Simulation summary

When orthorhombic magnesium chromium boride (MgCrB4) [Immm, No. 71] is calculated with r²SCAN, the net magnetic moment μ is 0.00 Bohr magnetons per atom. When tetragonal cesium potassium copper fluoride (Cs2KCu2F7) [I4/mmm, No. 139] is calculated with r2SCAN+U, the theoretical Eg (direct) is 1.98 eV.